Computed values

We ran PBEsol ΔSCF on r2SCAN+rVV10 geometries on a surface Ge atom (bonded to 3 Ge, and to Si of the adsorbate; 1.6 Å below the adsorbate-free surface's top heavy atom) beside reacted Si2H6 (split into H3OSi (with OH from the slab, on Ge) and H4Si (with no bond to the surface)) on Ge(100)-(2×1), with one OH and one H on each dimer, and every OH on the same side of the row (coverage 0.78 per nm²) (remark: its lab check passed, but had no case like this; a 3p hole stands in for the 3d one; other products may be lower) and found that its Ge 3d5/2 binding energy (referenced to the vacuum level of the adsorbate-free surface, calibrated to one measured line) is 33.82 eV and its ΔBE(Ge 3d5/2) vs. the substrate peak is -0.05 eV.